{"formula": "AcMn2PaO8 (actinium manganese protactinium oxide)", "sg": "I-4", "xc": "r2SCAN+U", "electric field gradient Vzz at Ac [×10²¹ V/m²]": -15.6, "EFG asymmetry parameter η at the Ac site": 0.00}
{"formula": "low-temperature monoclinic BaBiO3", "sg": "P2_1/c", "xc": "r2SCAN", "average QTAIM charge of Ba [e]": 1.60, "average QTAIM charge of Bi [e]": 2.25, "average QTAIM charge of O [e]": -1.28}